DFT results

When Ca₄Cd₂AsPSb₂ [Cm] is calculated with HSE06, the onset of strong absorption (10 per μm) is 2.154 eV, the reflectance at 589 nm is 34.31 %, the refractive index at 589 nm is 3.777, the extinction coefficient at 589 nm is 0.421, the refractive index at 193 nm is 1.179 and the extinction coefficient at 193 nm is 1.883.
When a neutral Hf vacancy (site 3 of 3) in MgHf3Pd4 [P4/mmm] (32-atom cell) is calculated with r²SCAN+SOC, the density of states within about 0.4 eV of the Fermi level is 0.638 states/eV per atom.
We ran r2SCAN on CrGaSe₃ [P2₁/m] (remark: doubtful) and found that its mean electron mass is 1.77 m_e.
We ran PBEsol on Zn-site Re (Re_Zn) (site 3 of 5) in ZnS [Cm] (1 in 15) and found that its lattice constant a is 6.520 Å, its lattice constant b is 3.809 Å, its lattice constant c is 15.60 Å, its mean distance from the doped site to its 4 nearest neighbours is 2.282 Å and its change in volume per atom is 0.063 %.
We ran PET-MAD-S 1.6 (machine-learned potential) on MgRh3In2 [P4/mmm] and found that its lowest optical phonon at the zone centre (negative if imaginary) is 86.44 cm⁻¹.
When Ti₂GeO₆ [P4₂/mnm] is calculated with PBEsol (remark: doubtful: two programs disagree under PBEsol), the lowest optical phonon at the zone centre (negative if imaginary) is -47.29 cm⁻¹.
When a neutral vacancy on the Ni sublattice (V_Ni) in ZrNi₄Ga [F-43m] (24-atom cell, from the pure elements) is calculated with SevenNet-0 (machine-learned potential), the defect formation energy is 1.00 eV.
We ran HSE06 on CrMo₂C₂ [C2/m] and found that its density of states within about 0.4 eV of the Fermi level is 0.352 states/eV per atom, its spin polarisation near the Fermi level is -14.55 % and its largest spin moment on one atom is 2.380 μB.
When Ni-site Mn (Mn_Ni) in eta-carbide-type Ti₄Ni₂O (1 in 8) is calculated with PBEsol, the density of states within about 0.4 eV of the Fermi level is 1.024 states/eV per atom, the spin polarisation near the Fermi level is 2.07 %, the net spin moment of the cell is 1.698 μB and the largest spin moment on one atom is 0.356 μB.
We ran HSE06 on a (110)-oriented RuRhAl₂ surface [Fm-3m] (10.5 Å film) (remark: doubtful) and found that its density of states within about 0.2 eV of the Fermi level is 0.222 states/eV per atom.
When an ultrathin sheet of GeTiTe₃ is calculated with HSE06, the density of states within about 0.4 eV of the Fermi level is 0.013 states/eV per atom and the largest spin moment on one atom is 0.975 μB.
When a slab cut parallel to the (100) plane of TiIrAu (about 13 Å thick (on the ordered crystal's own axes)) is calculated with PBEsol, the density of states within about 0.2 eV of the Fermi level is 0.822 states/eV per atom.
When the (100) surface of In4GaP4As [Imm2] (8.2 Å film) is calculated with LDA, the electron affinity is 4.22 eV.
We ran HISS on a (11-20)-oriented MoNiCu surface [P-6m2] (8.2 Å film) and found that its work function is 4.69 eV.
When MgY₂Zn₂Cd₂ [C2/m] is calculated with HSE06, the energy of formation is -0.33 eV/atom.
When Au₈CdCu₅Zn₂ [Cm] (close pair) is calculated with HSE06 (remark: doubtful: it includes the strain energy of another functional's geometry), the interaction energy of the pair (negative for attraction) is -0.206 eV.
When a (100)-oriented Si₇C surface [I-42m] (7.8 Å film) is calculated with HISS, the theoretical band gap is 0.39 eV.
We ran r²SCAN+SOC on a neutral vacancy on the vanadium sublattice (v_V) (site 4 of 7) in V₁₃Pd₃ [Amm2] (32-atom cell) and found that its density of states within about 0.4 eV of the Fermi level is 1.054 states/eV per atom.
When BaMnRuP₂ [I-4m2] is calculated with rMS-RPBEl, the net moment is 0.39 μB/atom.
When Cu₂Ni₅ [C2/m] is calculated with BEEF-vdW, the density of states within about 0.4 eV of the Fermi level is 1.332 states/eV per atom, the spin polarisation near the Fermi level is -52.31 % and the largest spin moment on one atom is 0.529 μB.
When ZnCdSi2As4 [I-4] is calculated with GLLB-SC, the hole mass (harmonic mean over directions) is 0.206 m_e.
We ran r2SCAN on Mn-site Co (Co_Mn) in Rb₂MnF₅ [P4/mmm] (1 in 4) (remark: doubtful: the moment doesn't fit the electron count, so bands are partly filled on this k-mesh) and found that its net spin moment of the cell is 0.618 μB and its largest spin moment on one atom is 3.404 μB.
We ran MACE-MPA-0 (machine-learned potential) on MgRu₂Sn₂ [P4/mbm] and found that its volume is 18.0 Å³/atom.
We ran HSE03 on In₃Ag₅ [Amm2] and found that its volume is 19.6 Å³/atom.
We ran r2SCAN on SnSi [P2₁] and found that its onset of strong absorption (10 per μm) is 1.269 eV, its reflectance at 589 nm is 59.02 %, its refractive index at 589 nm is 5.809, its extinction coefficient at 589 nm is 3.216, its refractive index at 193 nm is 0.757 and its extinction coefficient at 193 nm is 2.426.
We ran r2SCAN on a (001)-oriented K₂Na₂ThO₄ surface [C2/m] (7.1 Å film) and found that its ionization energy is 2.76 eV.
When a (001)-oriented Fe₂Al surface [I4₁/amd] (16.7 Å film) is calculated with GAM, the net moment is 1.61 μB/atom.
We ran PBEsol on TaAu₂Cu [P4/mmm] and found that its elastic Debye temperature is 242.4 K.
We ran MS0 on a slab cut parallel to the (101) plane of WSi (about 11 Å thick) and found that its work function is 4.72 eV.
When a slab cut parallel to the (010) plane of CuInS₂ (about 8 Å thick (on the ordered crystal's own axes), with Te for the outermost S) is calculated with BLYP, the ionization energy is 4.91 eV.
When In₂Ga₂BAs₅ [I-4m2] is calculated with HSE06, the theoretical widest gap near the Fermi level is 0.588 eV and the theoretical gap between filled and empty levels is 0.588 eV.
We ran PBEsol on W₂Co₃Pt₄ [C2/m] and found that its density of states within about 0.2 eV of the Fermi level is 0.871 states/eV per atom, its spin polarisation near the Fermi level is -47.53 %, its shear modulus (Hill average) is 136.1 GPa, its Young's modulus (Hill average) is 353.0 GPa, its largest spin moment on one atom is 1.183 μB and its Poisson's ratio (Hill average) is 0.297.